First-principles data

Calculations on an isolated neutral Lu–Pb atom pair (lowest of the calculated electronic states) with scalar-relativistic r²SCAN yield an E_HOMO at R = 0.45 Å of -4.02 eV, an E_HOMO at R = 0.5 Å of -3.77 eV, an E_HOMO at R = 0.6 Å of -3.84 eV, an E_HOMO at R = 0.7 Å of -4.92 eV, an E_HOMO at R = 0.8 Å of -4.85 eV and an E_HOMO at R = 0.9 Å of -4.73 eV.